Simulation summary

## hexagonal ordered Ge₀.₇₅Si₀.₂₅ (P-6m2, no. 187)
PBE results
E_f: 0.03 eV per atom